First-principles data

formula  case  theory  remark  result
amorphous InGaZnO4 with 6.9 OH per nm²  Cl atom (bonded to Zn, and to Zn of the surface) of intact adsorbed ZnCl2, coverage 0.86 per nm²  HSE06 ΔSCF on r2SCAN+rVV10 geometries  not checked against measurements; one small patch, and a learned potential made the glass; the surface is metastable, as it has a lower form; a bond of the surface opens  Cl 2p3/2 binding energy shift relative to Cl bonded to Zn in gas-phase ZnCl2 -2.06 eV
Mo(CO)6 on partially silylated alpha-cristobalite SiO2(101) with 2.4 OSiMe3 and 2.4 OH per nm²  coverage 0.61 per nm², intact  r2SCAN+rVV10  one of several forms of this termination  adsorption-induced deformation energy of the surface 0.02 eV; adsorbate distortion energy 0.01 eV; adsorbate-surface interaction energy relative to the deformed fragments -0.53 eV; E_c^nl contribution to E_ads -0.39 eV